Calculations on gaseous GeCl3(NEtMe) (name: trichloro(ethylmethylamino)germane) with B2GP-PLYP-D3(BJ)//ωB97X-D3(BJ) (remark: not checked against measurements) yield a vertical IE of 8.99 eV, an EA_adiab of 1.29 eV and a VDE of the anion of 3.02 eV.